Simulation summary

HSE06 on r²SCAN geometries gives an In atom (bonded to 5 O at 2.07 to 2.34 Å) in In-Ga-Zn oxide (amorphous, 3:1:2 metal atomic ratio) (defect-free, quenched sample 3) (remark: such values missed their lab check, which had only other elements; a learned potential made the glass) a ¹¹⁵In nuclear quadrupole coupling constant (C_Q) of -156 MHz.

r²SCAN+rVV10 predicts that Ca-doped, O-deficient Pca2_1 Hf0.5Zr0.5O2 with Ca on 3.12% of cation sites and O vacancies on 1.56% (charge-compensating) plus 3.12% (uncompensated) of the O sites (stress-free, one quasi-random Zr16Hf15CaO61 cell) has a cell volume per cation of 33.47 Å^3 and a mean anion polar displacement (fluorite reference) of 0.264 Å.